Simulation summary

Q: What does PET-OMat-S (machine-learned potential) give for orthorhombic Nb3V5 (space group Cmmm)?
A: The volume is 15.4 Å³/atom.